Computed values

An In atom (bonded to 6 O; 3.66 Å from the defect) at an O vacancy holding one H (charge +1; as H on metal; the missing O was bonded to 1 In, 2 Ga and 1 Zn; nearest metals Ga at 1.8 Å, Zn at 2.1 Å, In at 2.3 Å, Ga at 2.3 Å and Ga at 3.4 Å) in amorphous InGaZnO4 (a-InGaZnO4) was studied in r2SCAN (remark: such values missed their lab check, which had only other elements; a learned potential made the glass), where its nuclear quadrupole interaction constant C_Q(¹¹⁵In) equals 204 MHz and its η (EFG) equals 0.39.